First-principles data

| formula | symmetry | case | method | remark | result |
|---|---|---|---|---|---|
| monoclinic ZrO2 | P21/c, #14 | H_i–La_Zr, charge state -2 | r2SCAN | such values missed their lab check, which had only other elements | initial-state Zr 3d core-level shift ΔE_B with respect to the perfect crystal for the atom at 2.7 Å from the defect centre -0.54 eV; initial-state Zr 3d core-level shift ΔE_B with respect to the perfect crystal for the atom at 3.1 Å from the defect centre -0.37 eV |
| ZrHfO4 | Pc, #7 | Va_O–Ta_Hf, polar orthorhombic polymorph, (001) planes occupied alternately by hafnium and zirconium, defect of net charge -3 at the oxygen position 2.04 to 2.16 Å from 2 Zr and 2.13 Å from 1 Hf | r2SCAN | such values missed their lab check, which had only other elements | initial-state Zr 3d core-level shift ΔE_B with respect to the perfect crystal for the atom at 2.3 Å from the defect centre -1.65 eV; initial-state Zr 3d core-level shift ΔE_B with respect to the perfect crystal for the atom at 2.5 Å from the defect centre -1.34 eV; initial-state Hf 4f core-level shift ΔE_B with respect to the perfect crystal for the atom at 3.0 Å from the defect centre -0.60 eV |